Simulation summary

When a C(As)-O(As) pair in aluminium arsenide (defect charge of 0) is calculated with r²SCAN (remark: such values missed their lab check, which had only other elements; one k-point can split like atoms by about 0.3 eV), the Al 2p XPS binding energy shift from the pristine host (initial-state approximation, one atom 5.9 Å away from the defect center) is -0.14 eV. When Sc on Al's site next to interstitial H in wurtzite AlN in P63mc (charge +1) is calculated with r²SCAN (remark: such values missed their lab check, which had only other elements), the average change in aluminum 2p binding energy from its perfect-crystal value for 3 atoms 2.1 Å from the defect center (initial-state approximation) is 0.88 eV and the average change in aluminum 2p binding energy from its perfect-crystal value for 3 atoms 3.9 Å from the defect center (initial-state approximation) is 0.49 eV.